crystal  symmetry  functional  result
Ag2Au2Ca  No. 139  PET-OMat-S (machine-learned potential)  formation energy -0.39 eV per atom
As3Co4Ni4P  No. 107  MACE-MPA-0 (machine-learned potential)  mean atomic volume 12.2 A^3/atom